DFT results

The (100) facet of AlGa2In2As5 (I-4m2) (slab thickness = 8.2 Å) was studied in HSE12s+SOC, where its calculated E_g equals 1.55 eV.